First-principles data

Lu on Hf's site next to Ti on Hf's site in monoclinic HfO2 (space group P21/c) (charge +1, spin 1, about C1 symmetry, nucleus: Ti with 7 O at 1.82 to 2.22 Å, part of the defect, 2.08 Å from the atom with the most spin) was studied in r²SCAN on HSE06 geometries, where its site spin magnetisation (Voronoi-cell integration) equals -0.035 electrons.
Within PBEsol on HSE06 geometries, Cl on C's site next to interstitial F in 4H-SiC (space group P63mc) (4H polytype, charge +1, spin 1/2, on the hexagonal site of C, about C1 symmetry, nucleus: Si with 3 C at 1.83 to 1.84 Å, 1 Cl at 2.55 Å and 1 Si at 2.63 Å, with the most spin) is found to have a site spin magnetisation (Voronoi-cell integration) of 0.237 electrons.